| formula | space group | system | method | remark | result |
|---|---|---|---|---|---|
| BaCa2P2 | P-3m1 | - | optB88-vdW | - | calculated Eg (direct) 1.511 eV |
| (11-20) GaTiZn surface | P63/mmc | film thickness 4.2 Å | PET-MAD-S 1.6 (machine-learned potential) | - | γ_surf 1.40 J/m² |
| ordered Si0.5Ge0.25Sn0.25 | P-3m1 | neutral V_Si (next to 3 Ge and 1 Si), 32-atom supercell | HISS | - | calculated gap between the highest occupied and lowest unoccupied levels 0.161 eV |
| Ru6Pt | C2/m | - | vdW-DF | - | calculated bandgap 0.00 eV |
| InS2Sc | R-3m | Zn_In, 1/7 substitution | r2SCAN meta-GGA | doubtful: the cell's symmetry or starting geometry may have kept it from a lower structure | energy of substitution 1.38 eV |
| ordered Hf0.25Zr0.75RhCuZn | I222 | - | DFT (PBEsol) | - | V/N 14.8 Å^3/atom |
| Ir13RhTi2 | Amm2 | long dopant–dopant distance | r2SCAN meta-GGA | - | shortest Rh–Rh distance 4.706 Å |
| (100) Cu8Pd surface | I4/mmm | film thickness 7.6 Å | DFT (PBEsol) | - | electronic density of states near the Fermi level (within about 0.2 eV) 0.365 states/eV per atom |
| CoTa6W5 | Immm | - | mTASK | - | electronic density of states near the Fermi level (within about 0.4 eV) 0.556 states/eV per atom |
| In4O9Y2 | Cm | - | SevenNet-l3i5 (machine-learned potential) | - | V/N 13.3 Å^3/atom |
| Cr3MnO8 | Cm | - | PET-OMat-S (machine-learned potential) | - | V/N 11.5 Å^3/atom |
| Br3Cd3Sb | Pm | Hg_Cd (site 1 of 3), 1/12 substitution | MACE-MPA-0+D3(BJ) (machine-learned potential) | - | energy of substitution 0.44 eV |
| Ag9Al2Sn | P4/mmm | neutral V_Ag (site 3 of 4), 24-atom supercell | r2SCAN meta-GGA | - | electronic density of states near the Fermi level (within about 0.4 eV) 0.311 states/eV per atom |
| Ag2S2Sr | P-3m1 | - | r2SCAN meta-GGA | - | harmonic mean of the directional hole effective masses 0.446 mₑ |
| (10-10) FePt6V2 surface | P-62m | film thickness 19.1 Å | r2SCAN+rVV10 | not the ground state | WF 5.11 eV |
| CsKZn2As2 | P-3m1 | (11-20) surface, 6.3 Å film | r2SCAN meta-GGA | - | EA 2.53 eV |
| Ru2PtCuAl2 | Cmmm | neutral Ru-on-Cu antisite, 24-atom cell | r2SCAN+SOC | - | electronic density of states near the Fermi level (within about 0.4 eV) 0.702 states/eV per atom |
| (010) AgBa2Cu surface | P21/m | film thickness 9.3 Å | r2SCAN meta-GGA | - | mean nearest-neighbour distance 2.963 Å; height difference between the highest and lowest nuclei in the film 7.218 Å; min. internuclear distance 2.611 Å |
| Mg3Ru2Y4 | P2/m | - | DFT (PBEsol) | - | electronic density of states near the Fermi level (within about 0.2 eV) 0.834 states/eV per atom; G_VRH 22.11 GPa; Hill-averaged Young's modulus 57.88 GPa; Voigt-Reuss-Hill Poisson ratio ν_VRH 0.309; longitudinal sound velocity vl (polycrystalline) 4.082 km s⁻¹; transverse elastic wave velocity in the polycrystal 2.148 km s⁻¹ |
| C3NbTa3V2 | Cm | neutral Vac_C (next to 2 Nb, 3 Ta and 1 V), vs. pure elements, 27 atoms/cell | r2SCAN meta-GGA | - | E_form 2.93 eV |
| B3Ir | P63/mmc | neutral V_B (4-fold site), Ir-rich environment, 32 atoms per supercell | DFT (PBEsol) | - | E_form 0.65 eV |
| (110) Hf3MoRu2 surface | P4/mmm | film thickness 4.5 Å | optB88-vdW | - | electronic density of states near the Fermi level (within about 0.2 eV) 0.796 states/eV per atom |
| Ca2In9La | P4/mmm | Sc_Ca, 1/4 substitution | HSE06 hybrid DFT | - | energy of substitution -0.06 eV |
| Al3Zn3Zr2 | Pmmm | neutral Zr_Zn (next to 4 Al, 4 Zn and 4 Zr), 32-atom supercell | DFT (PBEsol) | - | electronic density of states near the Fermi level (within about 0.4 eV) 0.381 states/eV per atom |